We ran r2SCAN on BaNbSbO6 (Cm) and found that its mean distance from Nb to its 6 nearest neighbours is 2.020 Å and its mean distance from Sb to its 6 nearest neighbours is 2.006 Å.